crystal, space group, system, method, remark, result
hexagonal Cd2 Mn1 S3, P63mc, -, LDA+U, not the ground state, largest spin moment on one atom 4.535 μB
tetragonal Ag5 Cd1 Sr1, I-4m2, -, HSE12s, -, theoretical band gap 0.00 eV
tetragonal Au1 Pd1 Sn1, P4/nmm, -, PET-OMAD-S (machine-learned potential), -, elastic constant C11 130.4 GPa; elastic constant C12 101.1 GPa; elastic constant C13 104.6 GPa; elastic constant C33 221.1 GPa; elastic constant C44 -0.32 GPa
Ag2Al2Se3Te, C2, -, DFT (r2SCAN), -, static permittivity 8.8
orthorhombic Mg1 O4 Y2, Cmce, -, DD-PBE0, -, theoretical smallest direct gap 6.469 eV
hexagonal O9 Sr4 Ta2, P63/m, in the Ca4Ta2O9 lattice, DFT (PBEsol), -, lowest optical phonon at the zone centre (negative if imaginary) -38.85 cm⁻¹
orthorhombic Pb1 Si1, Iba2, -, SCAN+rVV10, -, theoretical band gap 0.00 eV
monoclinic S1 Sb4 Se1 Te4, Cm, -, M06-2X, -, theoretical band gap 2.52 eV